Calculated properties

Task: estimate the DFT (PBEsol) result for In at the Pd position (In_Pd) (site 2 of 4) in PtPd9Au2 (space group P4/mmm, no. 123) (1/18 substitution).
Answer: substitution energy -1.67 eV